Simulation summary

r2SCAN molecular dynamics predicts that one impact of a neutral 25 eV F atom on bare Cu(111) (incident along the normal, on a line that passes 0.71 Å from Cu at the top and 1.90 Å from Cu at the top, slab at 0 K, depths below the host's highest atom, negative above it) (remark: one trajectory, not a mean) has a change in potential energy ΔU at t = 23.3 fs of 4.14 eV, a change in potential energy ΔU at t = 29.8 fs of 0.97 eV, a change in potential energy ΔU at t = 41.6 fs of 3.32 eV, a change in potential energy ΔU at t = 53.7 fs of 5.85 eV, a change in potential energy ΔU at t = 66.5 fs of 7.78 eV and a change in potential energy ΔU at t = 80 fs of 9.09 eV.

r2SCAN molecular dynamics gives one impact of a neutral 5 eV Cl atom on Si(100)-(2×1) with Br-saturated dimers (1 Br on each dimer Si) (incident along the normal, aimed at a point 0.1 Å from the highest Si atom, on a line that passes 0.77 Å from Br 2.1 Å above the top and 0.10 Å from Si at the top, slab at 0 K, depths below the host's highest atom, negative above it) (remark: one trajectory, not a mean) a change in potential energy ΔU at t = 245.8 fs of 2.68 eV and a change in potential energy ΔU at t = 455.8 fs of 1.91 eV.